gaseous C7H8N (SMILES C[N]c1ccccc1) / ωB97M-V//ωB97X-D3(BJ) (remark: not checked against measurements) / IP_ad: 7.61 eV
Zn2SnO4 (space group P4122), Al on Zn's site, on the 4a site with 6 O neighbours at a mean 2.13 Å / HSE06 (remark: a further charge may be stable; this method missed its lab check) / highest stable charge q: 1 e / minimum stable charge state: 0.00 e
cubic diindium trioxide, point defect P$_{\mathrm{O}}$, best-case growth conditions for incorporation, μ_P = -1.35 eV and μ_O = -3.07 eV with the elemental standard states as zero / r2SCAN with HSE06 band edges (remark: not checked against measurements) / defect formation energy of the +1 charge state for E$_F$ at the valence band edge: 1.10 eV / defect formation energy of the -1 charge state for E$_F$ at the valence band edge: 6.92 eV
iridium (space group Fm$\bar{3}$m, #225), Au_Ir at the (111) CTB / r2SCAN / net atomic charge of Au from Bader analysis, site nearest the fault plane: -0.13 e / nearest-neighbour distance of Au at the site closest to the fault plane: 2.76 Å / QTAIM charge of Au at a site remote from the fault: -0.12 e / distance between Au and its closest neighboring atom, far from the fault: 2.759 Å / relaxation volume Ω$_{rel}$ in the bulk-like region distant from the fault: 2.9 Å³
4H-SiC (space group P63mc), Zn on C's site, on the 2b site with 4 Si neighbours at a mean 1.88 Å / HSE06 / luminescence band width at 300 K for capture of a hole by the defect with charge 0: 0.40 eV
hydroxylated α-Al2O3(0001), with 15.3 bridging OH per nm², surface O atom (bonded to H and Al, and to Si of the adsorbate; donating 2 H bonds to O; 0.3 Å above the adsorbate-free surface's top heavy atom) beside intact adsorbed SiH2I2, coverage 0.73 per nm² / r2SCAN on r2SCAN+rVV10 geometries / O Bader charge (ground state): -1.56 e / final-state Bader charge of O, including the core-hole charge: -0.98 e
electron-impact ion-pair formation from gas-phase GeH$_2$Cl$_2$ giving GeH$_2$Cl⁺ and Cl⁻ / r2SCAN-D4//ωB97X-D3(BJ) (remark: not checked against measurements) / 0 K thermochemical threshold energy: 8.56 eV
hydrolytic Si–N scission by H$_3$O⁺(aq) in SiH$_2$(NH$_2$)-NHSiH$_3$ (H-rich nitride/polysilazane cluster model), 3 added explicit waters, c(etchant) = 1 mol/L, along the associative path / PBE0-D3(BJ)/SMD//B3LYP-D4 (remark: this method missed its lab check; the change with temperature is unreliable; probably overstates the barrier, as another protonated group would leave first; rough, as its top isn't a saddle; ωB97M-V's Si-N barriers are far below those from measured etch rates) / log10 of the Eyring rate constant per bond (s⁻¹) at 80 °C and 1 M etchant: 9.3 / log10 of the Eyring rate constant per bond (s⁻¹) at 160 °C and 1 M etchant: 10.2
GaAs (F-43m) at a substitutional Cd doping level of 8.1×10²⁰ cm⁻³ (Ga-site dopant fraction x = 3.7%), neutral dopants in a periodic supercell, undoped r2SCAN lattice parameters, without SOC / HSE06 on r2SCAN geometries (remark: not checked against measurements) / depth of the Fermi level below the VBM (pristine host, same hole density, compensating jellium): 0.264 eV
AlCl adsorbed on hydroxylated α-cristobalite SiO$_2$(101) with 4.9 single Si–OH groups per nm², molecular adsorption, coverage 0.61 nm⁻² / r2SCAN+rVV10 (remark: this method missed its lab check; at best metastable, as a reacted form is lower in r2SCAN+rVV10) / adsorption energy E$_{ads}$ (negative = exothermic): -0.74 eV
reaction Al(C2H5)2(acac)* → Al(C2H5)(acac)* + C2H5* on Al/Sc-terminated Al3Sc(111), acac: acetylacetonate / harmonic transition-state theory on RPBE//rev-vdW-DF2 / log₁₀(k_−1/s⁻¹), reverse step, per site with θ = 1 for each reacting adsorbate, T = 300 °C: 0.9 / base-10 logarithm of the reactive sticking coefficient at 300 °C: -24.0
isolated neutral Cu–Cd atom pair, lowest electronic state found, unrestricted calculation / scalar-relativistic r2SCAN / net unpaired electron count at an internuclear distance of 0.7 Å: 1 / net unpaired electron count at an internuclear distance of 0.8 Å: 3 / net unpaired electron count at an internuclear distance of 0.9 Å: 3 / net unpaired electron count at an internuclear distance of 1 Å: 3 / net unpaired electron count at an internuclear distance of 1.1 Å: 1 / net unpaired electron count at an internuclear distance of 1.2 Å: 1
the gas-phase ion-pair formation e⁻ + CHBrI → CHBr⁺ + I⁻ + e⁻ / PBE0-D3(BJ)//ωB97X-D3(BJ) (remark: not checked against measurements) / 0 K thermochemical threshold energy: 8.55 eV
gaseous AlCl(SMe), name: chloro(methanethiolato)aluminium / ωB97X-D3(BJ) / charge on the Al atom from Hirshfeld population analysis (HPA): 0.35 e / charge on the Cl atom from Hirshfeld population analysis (HPA): -0.22 e / Hirshfeld charge on the methanethiolato ligand: -0.14 e / Hirshfeld spin population ρ$_{spin}$(Al): 0.79 / Hirshfeld spin population ρ$_{spin}$(Cl): 0.09 / Hirshfeld spin population on the methanethiolato ligand: 0.13
conversion of adsorbed cyclo[CCCH$_2$CCHCHCHCH] into adsorbed CH$_2$CCHCHCHCHCC on the Si-terminated (011) face of PtSi (axis order b < a < c) / r2SCAN+rVV10//rev-vdW-DF2 (remark: not checked against measurements) / energy of reaction with all species adsorbed separately: -0.47 eV
gas-phase dissociation AsMe2(SMe) → AsMe(SMe) + CH3 / CCSD(T)//ωB97X-D3(BJ) (remark: not checked against measurements) / bond dissociation energy at 0 K: 2.57 eV
Si dangling bond back-bonded to two Si and one O near the Al$_2$O$_3$/Si(001) interface, 0.6 Å into the Si from interface 1, the upper (001) face of Si against Al2O3, total charge 0, reaction: Si-H → bare Si + H in a nearby bond / RPBE (remark: one path at one site in one model; the same calculation in HSE06 missed its lab check) / reaction energy ΔE$_r$ (E$_{FS}$ − E$_{IS}$): 1.91 eV
sublimation Al2(dmap)2(Me)4(s) → Al2(dmap)2(Me)4(g), ordered model of a disordered molecular solid, space group P21/c, 4 formula units in the primitive cell, assumed isostructural with the indium analog / r2SCAN-D4//rev-vdW-DF2 (remark: the same calculation in rev-vdW-DF2 missed its lab check on differences between like compounds) / vibrationless sublimation energy Δ$_{sub}$E at 0 K: 112.0 kJ mol⁻¹ / sublimation enthalpy at 298 K, estimated as the static lattice energy magnitude minus 2RT: 107.0 kJ mol⁻¹ / ΔE$_{disp}$ (D4 part of the static sublimation energy): 72.9 kJ mol⁻¹
AlF$_3$/α-AlF$_3$(01$\bar{1}$2) with one AlF$_3$ unit added, reaction Al(HCOO)2* + F* → AlF(HCOO)2(g) at the added Al atom (originally bonded to 5 F), 1.92 nm² slab cell / RPBE//r2SCAN+rVV10 (remark: not checked against measurements) / energy to desorb the etch product: 2.21 eV
cubic boron monoarsenide (space group F$\bar{4}$3m, #216), point defect Be$_{\mathrm{B}}$ / r2SCAN / Bader charge of the Be atom in charge state -1: 1.55 e
Sc-substituted wurtzite AlN (29.2% cation-site substitution), fully relaxed, single Al$_{34}$Sc$_{14}$N$_{48}$ SQS / r2SCAN+rVV10 (remark: this method missed its lab check) / kt2 (electromechanical coupling): 17.4 %
nitrogen substituting for oxygen in amorphous indium gallium zinc oxide (In:Ga:Zn = 2:1:1), where the host O atom was bonded to Ga at 1.86 and 1.88 Å, to Zn at 2.10 Å and to In at 2.14 Å / HSE06 (relaxed in HSE06) (remark: a learned potential made the glass; not checked against measurements, and a related check on crystals missed; one site in one model) / charge-state transition level (+/0) under the CBM: 0.49 eV / charge-state transition level (0/-) under the CBM: 1.44 eV / charge-state transition level (+/-) referenced to the VBM: 1.37 eV / charge-state transition level (+/0) referenced to the VBM: 1.84 eV / charge-state transition level (0/-) referenced to the VBM: 0.89 eV
amorphous Ta$_2$O$_5$ surface with an OH density of 4.7 nm⁻², reaction O-H* + Ru(EtCp)2 → O-Ru(EtCp)* + EtCpH (Ru(EtCp)2 = bis(ethylcyclopentadienyl)ruthenium) at a full inhibitor layer of acetic acid (bound by AcOH + OH* → C2H3O2* + H2O; 3.9 per nm²), less one molecule per cell,, supercell area 1.27 nm², p$_{gas}$ = 10 Pa / transition-state theory on ωB97M-V//r2SCAN+rVV10 (remark: not checked against measurements; one patch of a glass that a learned potential made; other bonds change too; the slab has a lower form; with estimated vibrations) / Arrhenius-form activation energy for release of the gaseous product from the surface at 250 °C: 1.09 eV / log10 of the rate coefficient for desorption of the gaseous product in s⁻¹ at 250 °C: 9.2
gaseous Zr(NH2)⁻, triplet, anion of: amidozirconium / ωB97M-V//ωB97X-D3(BJ) (remark: the singlet is spin-contaminated, so the true gap is probably about twice this) / singlet–triplet electronic energy gap (E$_S$ − E$_T$): 0.27 eV